Calculated properties

| Formula | Symmetry | Method | Formation energy from the elements [eV per atom] |
|---|---|---|---|
| Cs₃TbTm₂Te₆ | C2/m | r2SCAN+rVV10 | -1.64 |
| Ti₂Co₃Ge | P6₃/mmc | r2SCAN meta-GGA | -0.35 |